Simulation summary

Crystal, Space group, Case, Method, Remark, Result
oxygen vacancy (V_O) close to the interface between amorphous SiO₂ and amorphous InGaZnO₄, -, 3.3 Å from interface 1 on the amorphous InGaZnO₄ side, HISS, one site in one model; shallow levels aren't counted; includes a wider rearrangement of the stack; a lower structure may be missing, "equilibrium charge state for EF = E_VBM of a-InGaZnO₄ 2 e; q(EF = E_CBM), a-InGaZnO₄ 0.00 e"
wurtzite AlN, P63mc, interstitial Mo, r²SCAN with HSE06 band edges, a lower state may be missing; less sure for a partly filled d or f shell; a charge may not be stable; an unsure finite-size correction; the host's gap may be too narrow; the guest may have taken a host atom's site, ε(+4/+5) − Ev 0.10 eV; Ec − ε(+4/+5) 5.50 eV
fluorine substituting for oxygen in amorphous indium gallium zinc oxide (In:Ga:Zn = 4:2:3), -, "parent site O, CN = 3: Ga (1.85 Å), In (2.09 Å), In (2.14 Å)", r2SCAN meta-GGA, a learned potential made the glass; not checked against measurements; one site in one model; in a larger cell the conduction band may take its electrons, Ec − ε(-1/+1) -0.89 eV
bare TiN(100), -, "reaction [C2H3O2]* + Mo(C6H6)2 → [C2H3O2]Mo(C6H6)* + C6H6 at a full inhibitor layer of acetic acid (bound by AcOH → C2H3O2* + ½ H2; 5.6 per nm²), less one molecule per cell,, 1.78 nm² cell, gas at 10 Pa", transition-state theory on optB88-vdW//r²SCAN+rVV10, "not checked against measurements; from a constrained structure, not a true saddle; its electronic state is in doubt; with estimated vibrations", log10 of the reverse rate constant in s⁻¹ at 250 °C -22.4
otherwise H-covered Si(001)-2×1, -, "reaction Si2H6(g) → Si2H5* + H* (dissociative adsorption; Si2H5 goes to the Ge atom and H to the Si atom) at the two atoms of one dimer (bare Si and bare Ge), 2.36 nm² cell", r²SCAN+rVV10, -, "transition-state interatomic distance of the Si–Ge bond made in the reaction 2.83 Å; transition-state interatomic distance of the H–Si bond made in the reaction 1.58 Å; d(Si–H) at the TS (bond cleaved) 1.78 Å; νi(TS), lower bound 132 cm-1"
wurtzite Al₀.₇₅Sc₀.₂₅N with silicon substituted on 6.25% of cation sites and a compensating cation-vacancy concentration of 2.08% of cation sites, -, "(0001) film, -2% biaxial strain, one Al₃₂Sc₁₂Si₃N₄₈ SQS", DFT (PBEsol), not checked against measurements, "κ⊥ (static, perpendicular to c, fixed strain) 9.64; clamped static relative permittivity along the c axis 12.24"
reaction Ir(CH2CHCHCH2)Cp(g) + 18 H2O(g) → Ir(s) + 9 CO2(g) + 47/2 H2(g), -, -, CCSD(T) with measured sublimation enthalpies, -, ΔH_rxn(298 K) 6.35 eV
otherwise hydrogen-covered (110) surface of silicon, -, "reaction AsH2* + H* → AsH* + H2(g) (elimination from an adsorbed fragment; the group's H leaves with the other site's H) at two bonded surface atoms (Si-AsH2 and Si-H), slab area 1.25 nm² per cell", HSE06-D3(BJ)//r²SCAN+rVV10, "its k-points omit Γ, so the gap may be too wide; the path's product lies well above the lowest", "calculated gap between the highest occupied and lowest unoccupied levels of the reacted thin slab (surface states included, any gaseous product removed) 1.46 eV; post-reaction HOMO level of the slab relative to E_vac (any gaseous by-product removed) -5.30 eV; lowest unoccupied energy level of the product slab with respect to vacuum, without any gaseous by-product -3.83 eV"